With MS-PBEl, we obtain for the point defect Bi_Nb (site 1 of 3) in Nb6CN5 (space group P-6m2) (1 out of 24) a density of states within about 0.4 eV of the Fermi energy of 0.285 states/eV per atom. Calculations on Ga substituting for Al (next to 3 Mg and 6 Y) in MgYAl (space group P31m) (1 in 9) with revTPSS yield a density of states within about 0.4 eV of the Fermi energy of 0.384 states/eV per atom. Calculations on the point defect V_Sb^{0} in Ba5SbP2 (space group Fmmm) (supercell of 32 atoms) with PBEsol yield a density of states within about 0.4 eV of the Fermi energy of 0.695 states/eV per atom. Calculations on Zr2NiIr3 (space group R-3m) with mBEEF yield a density of states within about 0.4 eV of the Fermi energy of 0.899 states/eV per atom. With HSE06+D3(BJ), we obtain for the point defect P_S (site 3 of 4) in HfZr2TaS8 (space group C2/m) (1 out of 16) a density of states within about 0.4 eV of the Fermi energy of 0.203 states/eV per atom. With BEEF-vdW, we obtain for Pt7Al (space group Fm-3m) a density of states within about 0.4 eV of the Fermi energy of 1.049 states/eV per atom. Calculations on a neutral Nb-on-Ta antisite (site 3 of 3) in TiTa3Nb2C3 (space group P3m1) (36-atom cell) with r2SCAN+rVV10 yield a density of states within about 0.4 eV of the Fermi energy of 0.458 states/eV per atom. With rVV10, we obtain for BiIn2Sb3Te9 (space group P1) a density of states within about 0.4 eV of the Fermi energy of 0.306 states/eV per atom. With LDA, we obtain for the point defect N_O (site 1 of 2) in Nb4O5 (space group P42/nmc) (10% N-doped) a density of states within about 0.4 eV of the Fermi energy of 0.351 states/eV per atom. Calculations on the point defect V_La^{0} (site 1 of 2) in La3ZnO6 (space group Cmc21) (supercell of 40 atoms) with r2SCAN+SOC yield a density of states within about 0.4 eV of the Fermi energy of 0.890 states/eV per atom. With LDA, we obtain for the point defect C_B in Mg2B (space group C2/m) (1 out of 18) a density of states within about 0.4 eV of the Fermi energy of 0.277 states/eV per atom. Calculations on the point defect Nb_Ta in Ba3Ta2O7 (space group I4/mmm) (25% Nb-doped) with HSE06 yield a density of states within about 0.4 eV of the Fermi energy of 0.209 states/eV per atom. With r2SCAN, we obtain for the point defect Te_Se in Y4CuSeS2 (space group P2/m) (1 out of 4) a density of states within about 0.4 eV of the Fermi energy of 0.506 states/eV per atom. Calculations on nickel disilicide (space group I4/mmm) (-0.75% biaxial strain in the (001) plane) with LDA yield a density of states within about 0.4 eV of the Fermi energy of 0.288 states/eV per atom. Calculations on the point defect Sr_Pt^{0} (4-fold site) in Sr2Pt3AuAs4 (space group P-4m2) (supercell of 40 atoms) with HSEsol yield a density of states within about 0.4 eV of the Fermi energy of 0.265 states/eV per atom. With PBEsol, we obtain for Ti10AuSb5 (space group C2) a density of states within about 0.4 eV of the Fermi energy of 0.950 states/eV per atom. Calculations on a neutral In vacancy (4-fold site) in BaPtPdIn2 (space group P4/nmm) (30-atom cell) with rev-vdW-DF2 yield a density of states within about 0.4 eV of the Fermi energy of 0.534 states/eV per atom. With SCAN+rVV10, we obtain for vanadium incorporated on the W sublattice (14-fold site) in Ta3W4Cr (space group P4/mmm) (1 out of 16) a density of states within about 0.4 eV of the Fermi energy of 0.598 states/eV per atom. With HSE12, we obtain for the point defect Pb_Zr (next to 6 N) in HfZr3CN3 (space group P4mm) (1 out of 12) a density of states within about 0.4 eV of the Fermi energy of 0.213 states/eV per atom. With rev-vdW-DF2, we obtain for the point defect Sn_Sb in Hf4SbAs2P (space group P-6m2) (1 out of 4) a density of states within about 0.4 eV of the Fermi energy of 0.328 states/eV per atom. With r2SCAN, we obtain for Cu substituting for Mg in Mg2Pb (space group Fm-3m) (1 in 16) a density of states within about 0.4 eV of the Fermi energy of 0.143 states/eV per atom. Calculations on the point defect Ag_V in L12 VIr3 (1 out of 8) with r2SCAN yield a density of states within about 0.4 eV of the Fermi energy of 0.645 states/eV per atom. Calculations on the point defect Pt_Al (site 1 of 3) in ZrGa2-type TiAl2 (1 out of 24) with PBEsol yield a density of states within about 0.4 eV of the Fermi energy of 0.503 states/eV per atom. With HISS, we obtain for the point defect V_Au^{0} (site 2 of 3) in MnAu7 (space group I4/mmm) (supercell of 32 atoms) a density of states within about 0.4 eV of the Fermi energy of 0.244 states/eV per atom, a net magnetic moment of the simulation cell (spin only) of 0.091 Bohr magnetons and a max. atomic spin moment m_s of 4.691 Bohr magnetons.